Q: What does PET-MAD-S 1.6+D3(BJ) (machine-learned potential) give for F₈SiZn₂ (space group C2/m, #12)?
A: The formation enthalpy is -2.9 eV atom⁻¹.

Task: estimate the DFT (r2SCAN) result for BaBiSbZn (space group I4/mmm, #139).
Answer: formation enthalpy -0.7 eV atom⁻¹

Q: What does DFT (LDA) give for C₃Mo₂Sc₂ (space group C2/m, #12) (remark: doubtful: it includes the strain energy of another functional's geometry)?
A: The formation enthalpy is -0.5 eV atom⁻¹.

Task: estimate the hybrid DFT (HSE06) result for Cl₆CsLiTe (space group P312, #149).
Answer: formation enthalpy -1.2 eV atom⁻¹